Simulation summary

DFT-r2SCAN run on SrCa2Ti2O7 (space group #139) finished: first-order pressure coefficient of the electronic gap = 10.6 meV/GPa, calculated band-gap deformation potential dE_g/d ln V = -1.75 eV, hydrostatic bulk modulus = 165 GPa
r²SCAN+U run on Na4CoO3 (space group Cc) finished: electron effective mass m_n* (density of states) = 0.58 m0, effective density of states at the conduction band edge at room temperature = 1.1e+19 cm^-3, energy separation to the next conduction band of the same spin = 1.02 eV, density-of-states mass m_d* for holes = 30 m0, valence-band effective DOS at room temperature = 4.1e+21 cm^-3, E(VB) − E(VB−1) in the spin channel of the valence-band maximum = 0.00 eV
DFT-HSE06 run on BaMgO2 (space group #129) finished: calculated direct gap E_g^dir = 4.35 eV, calculated electronic band gap E_g with SOC included = 4.19 eV
DFT-r2SCAN run on AuHfF6 (space group #139) finished: saturation magnetization = 0.075 T